At the PBEsol level, an NbOI2-type monolayer of TiOCl2 (relaxed from a polar start) (remark: the same calculation in r2SCAN+rVV10 missed its lab check) shows a polar metal displacement dM along the metal–oxygen chain of 0.187 Å.